1. V_O–S complex near the a-HfO2/a-In2O3 interface, distance from interface 1 into the amorphous HfO2: 2.0 Å: HISS (remark: one site in one model; not checked against measurements) binding energy (positive if bound) relative to a free S atom (charge 0 before and after) 4.25 eV
2. near-interfacial V_O defect with one S atom added, a-SiO2 on a-InGaZnO4, model #2, distance from interface 1 into the amorphous InGaZnO4: 0.5 Å: HISS (remark: one site in one model; includes a wider rearrangement of the stack; not checked against measurements) binding energy (positive if bound) relative to a free S atom (charge +1 before and after) 3.36 eV, binding energy (positive if bound) relative to a free S atom (charge 0 before and after) 5.28 eV, binding energy (positive if bound) relative to a free S atom (Fermi level at the CBM of amorphous InGaZnO4) 5.28 eV
3. V_O–S complex near the a-HfO2/a-InGaZn4O7 interface, distance from interface 1 into the amorphous InGaZn4O7: 0.6 Å: r²SCAN (remark: one site in one model; not checked against measurements) binding energy (positive if bound) relative to a free S atom (charge +1 before and after) 3.64 eV, binding energy (positive if bound) relative to a free S atom (charge 0 before and after) 5.06 eV
4. V_O–S complex near the a-Al2O3/bixbyite In2O3(001) interface, distance from interface 1 into the amorphous Al2O3: 0.1 Å: HSE (remark: one site in one model; a nearby site is lower; a lower state of another sort isn't counted; a lower structure may be missing; not checked against measurements) binding energy (positive if bound) relative to a free S atom (charge +2 before and after) 1.13 eV, binding energy (positive if bound) relative to a free S atom (Fermi level at the VBM of bixbyite In2O3) 1.13 eV, binding energy (positive if bound) relative to a free S atom (Fermi level at mid-gap of bixbyite In2O3) 1.13 eV, binding energy (positive if bound) relative to a free S atom (Fermi level at the CBM of bixbyite In2O3) 2.59 eV